Computed values

Task: estimate the r2SCAN meta-GGA result for GaSb11 (Cm) (remark: doubtful).
Answer: density of states within about 0.4 eV of the Fermi level 0.321 states/eV per atom

Task: estimate the MS2 result for PtAg3 (Pm-3m, no. 221) (+0.75% equibiaxial strain in (001)).
Answer: density of states within about 0.2 eV of the Fermi level 0.294 states/eV per atom and mean Fermi velocity 8.354 10⁵ m/s

Q: What does PBE+U give for Eu3AsBr3 (I4_132, no. 214)?
A: The largest spin moment on one atom is 6.740 μB.

Task: estimate the optB88-vdW result for Al3PAs2 (I-4m2, no. 119) (remark: without LO-TO splitting).
Answer: highest zone-center phonon 423 cm-1

Q: What does PET-OMat-S+D3(BJ) (machine-learned potential) give for antimony telluride (Sb2Te3) (R-3m, no. 166) (uniaxially strained by +3% along [11-20])?
A: The energy relative to the unstrained cell is 2.514 meV/atom and the uniaxial stress, positive in tension is 0.792 GPa.

Task: estimate the GGA-PBEsol result for InBAl2N4 (Cm).
Answer: volume 10.3 Å³/atom

Experiment gives FeNi3 (Pm-3m) a = 3.552 Å (ordered Cu3Au type).
Q: What does GGA-PBEsol give for L12 FeNi3 (Pm-3m)?
A: The lattice constant a is 3.487 Å, the density is 9.086 g/cm³, the mean distance to the nearest neighbour is 2.465 Å, the shortest distance from Ni to its first shell of neighbours is 2.465 Å and the longest distance from Ni to its first shell of neighbours is 2.465 Å.

Q: What does MACE-MPA-0 (machine-learned potential) give for ZnSnMg6Se8 (C2/m, no. 12) (-2% equibiaxial strain in (001))?
A: The energy relative to the unstrained cell is 6.481 meV/atom and the mean in-plane stress, positive in tension is -2.469 GPa.